When the (10-10) surface of wurtzite AlN (space group P63mc) (10.8 Å film) is calculated with GGA-PBE (remark: doubtful: it includes the strain energy of another functional's geometry), the γ_surf is 2.19 J/m^2.
When a neutral O vacancy in Ba2CuO2Te (space group P4/mmm) (24-atom cell, from the pure elements) is calculated with PBE+D3(BJ) (remark: doubtful: it includes the strain energy of another functional's geometry), the ΔEf is 2.87 eV.